First-principles data

Formula; Symmetry; Case; Method; Result
NaRh5P3; P4/nmm, #129; compare: mixture; LDA against the same mixture relaxed again; LDA energy relative to the mixture of competing phases 32 meV/atom
SnSb3S3Br5; P1; -; r2SCAN+rVV10; "density 4.83 g/cm3; energy relative to the most stable decomposition products 38 meV/atom; cohesive energy (E_coh) 2.91 eV/atom"
In7Te10; R32; (11-20) surface; r2SCAN+rVV10; surface energy per unit area 0.30 J m⁻²
Cs2Ge3Te4; P-3, #147; -; r2SCAN+rVV10, with faces that a learned potential relaxed and DFT didn't; nanoparticle formation energy ΔEf at a size of 5 nm, using slab models relaxed only with a machine-learned interatomic potential -0.379 eV/atom